1. near-interfacial V_O in an amorphous HfO2/Al2O3 bilayer, both layers amorphous, 1.0 Å into the amorphous Al2O3 from interface 2, at a site bonded to 2 Al + 1 Hf, Fermi level at the VBM of amorphous HfO2, against O2 molecules: hybrid DFT (HSE06) (remark: one site in one model; not checked against measurements) formation energy (charge +1) 2.89 eV, formation energy (charge 0) 6.26 eV
2. perovskite CaTiO3 with 2 interstitial H and 1 Ca vacancy in 8 formula units, lowest arrangement found, stress-free, space group P1, pseudocubic axes a ≤ b ≤ c: PBEsol on r²SCAN+rVV10 geometries (remark: this method missed its lab check) optical permittivity along a 6.01, optical permittivity along b 5.84, optical permittivity along c 5.64